Calculated properties

ScLuO3 [R3] was studied in DFT (PBEsol) (remark: doubtful: it includes the strain energy of another functional's geometry), where its ΔE relative to the R32 configuration equals -10.69 meV per atom.
Within DFT (PBEsol), GaAlO3 [R3] (remark: doubtful: it includes the strain energy of another functional's geometry) is found to have a ΔE relative to the R32 configuration of -1.020 meV per atom.